Task: estimate the r²SCAN+rVV10 result for P63/mmc CrSb(10-10) on I4/mcm KN3(112) (remark: this method failed a lab check: work of separation).
Answer: work of separation 0.56 J/m²

Task: estimate the r²SCAN+rVV10 result for Fm-3m K2Te(110) on Ia-3 In2O3(110).
Answer: work of separation 0.82 J/m², shortest distance across 2.58 Å and interface dipole -0.99 eV